{"formula": "VNbGe₂Sb₂", "sg": "P4mm", "case": "neutral vanadium on the niobium site, 24-atom cell", "xc": "DFT (r2SCAN)", "average outward displacement of the defect's nearest neighbors [Å]": -0.036, "largest atomic shift in the host crystal [Å]": 0.044}
{"formula": "In2SeS", "sg": "P3m1", "case": "neutral Se vacancy (site 1 of 3), 36-atom cell", "xc": "r2SCAN+D3(BJ)", "average outward displacement of the defect's nearest neighbors [Å]": -0.374, "largest atomic shift in the host crystal [Å]": 0.377}
{"formula": "Nb3Fe7CoAl", "sg": "P3m1", "case": "neutral Al-on-Fe antisite (next to 6 Fe), 36-atom cell", "xc": "DFT (r2SCAN)", "remark": "not the ground state", "average outward displacement of the defect's nearest neighbors [Å]": 0.035, "largest atomic shift in the host crystal [Å]": 0.038}
{"formula": "sodium copper zirconium fluoride (NaCuZr₂F₁₁)", "sg": "P1̄", "case": "neutral fluorine vacancy (site 1 of 6), 30-atom cell", "xc": "DFT (r2SCAN)", "average outward displacement of the defect's nearest neighbors [Å]": 0.002, "largest atomic shift in the host crystal [Å]": 1.995}
{"formula": "FePt₃Ni₂ intermetallic", "sg": "Cmmm", "case": "neutral nickel vacancy (site 2 of 3), 36-atom cell", "xc": "DFT (r2SCAN)", "average outward displacement of the defect's nearest neighbors [Å]": -0.014, "largest atomic shift in the host crystal [Å]": 0.057}
{"formula": "scandium manganese fluoride (ScMnF₅)", "sg": "C2/c", "case": "neutral fluorine vacancy (site 1 of 3), 28-atom cell", "xc": "DFT (r2SCAN)", "average outward displacement of the defect's nearest neighbors [Å]": -0.071, "largest atomic shift in the host crystal [Å]": 0.234}
{"formula": "Al₅GaP₂As₄", "sg": "P3m1", "case": "neutral aluminum on the phosphorus site (next to 4 Al), 48-atom cell", "xc": "DFT (r2SCAN)", "average outward displacement of the defect's nearest neighbors [Å]": 0.163, "largest atomic shift in the host crystal [Å]": 0.198}
{"formula": "CdZn2S3", "sg": "Imm2", "case": "neutral Zn vacancy, 30-atom cell", "xc": "DFT (r2SCAN)", "average outward displacement of the defect's nearest neighbors [Å]": -0.021, "largest atomic shift in the host crystal [Å]": 0.084}
{"formula": "Ir3NiB3", "sg": "R-3", "case": "neutral Ni-on-Ir antisite, 28-atom cell", "xc": "DFT (r2SCAN)", "average outward displacement of the defect's nearest neighbors [Å]": -0.034, "largest atomic shift in the host crystal [Å]": 0.120}
{"formula": "Sb₃Te₂S", "sg": "P3̄m1", "case": "neutral tellurium vacancy (site 1 of 2), 48-atom cell", "xc": "r2SCAN+D3(BJ)", "average outward displacement of the defect's nearest neighbors [Å]": -0.345, "largest atomic shift in the host crystal [Å]": 0.918}
{"formula": "HfTiCN", "sg": "Pmm2", "case": "neutral titanium on the hafnium site (next to 2 C and 4 N), 32-atom cell", "xc": "DFT (r2SCAN)", "average outward displacement of the defect's nearest neighbors [Å]": -0.033, "largest atomic shift in the host crystal [Å]": 0.043}
{"formula": "Al₂In₃N₃P₂", "sg": "Cm", "case": "neutral indium vacancy (site 2 of 3), 30-atom cell", "xc": "DFT (r2SCAN)", "average outward displacement of the defect's nearest neighbors [Å]": -0.882, "largest atomic shift in the host crystal [Å]": 2.413}
{"formula": "Zr₂RuGa₃ intermetallic", "sg": "P6₃/mmc", "case": "neutral ruthenium vacancy, 36-atom cell", "xc": "DFT (r2SCAN)", "average outward displacement of the defect's nearest neighbors [Å]": -0.072, "largest atomic shift in the host crystal [Å]": 0.079}
{"formula": "Zr₄C₂NO", "sg": "R3̄m", "case": "neutral nitrogen vacancy, 32-atom cell", "xc": "DFT (r2SCAN)", "average outward displacement of the defect's nearest neighbors [Å]": 0.053, "largest atomic shift in the host crystal [Å]": 0.056}
{"formula": "In4Ga2P5As", "sg": "Pm", "case": "neutral In vacancy (site 1 of 4), 24-atom cell", "xc": "DFT (r2SCAN)", "average outward displacement of the defect's nearest neighbors [Å]": -0.247, "largest atomic shift in the host crystal [Å]": 0.358}
{"formula": "ZrCuAl₂ intermetallic", "sg": "C2/m", "case": "neutral copper on the aluminum site, 36-atom cell", "xc": "DFT (r2SCAN)", "average outward displacement of the defect's nearest neighbors [Å]": -0.057, "largest atomic shift in the host crystal [Å]": 0.094}